First-principles data

Li3CuO2(O2) (space group #63) by PBE => net magnetic moment μ 0.05 μ_B/atom
Ta2Ni7Ga3 (space group #164) by r2SCAN => mass density 10.93 g cm⁻³, signed distance to the hull of all other phases (positive above) 78 meV per atom, cohesive energy (E_coh) 5.05 eV/atom, D(EF) 0.48 per eV per atom
CaMgAgCd (space group F-43m) by r2SCAN => mass density 5.18 g cm⁻³, cohesive energy (E_coh) 2.17 eV/atom, D(EF) 0.48 per eV per atom
LiMg2Pt (space group Fm-3m) by PBE => volume per atom 16.6 Å3/atom